Simulation summary

* (11-20)-oriented lonsdaleite germanium surface, 16.2 Å film, hydrogen-capped: revPBE surface energy relative to the bulk and H2 molecules 0.385 J/m²
* SiGe (R-3m), (11-20) surface, 5.9 Å film, hydrogen-capped: PET-OMat-S (machine-learned potential) surface energy relative to the bulk and H2 molecules 0.135 J/m²